Task: estimate the PET-MAD result for Ca2OsAl3 in P63/mmc (temperature: 1500).
Answer: difference between the largest and the smallest expansion along the cell's axes, from 300 K to 1500 K, in dynamics under a universal potential 5.9 10⁻⁶/K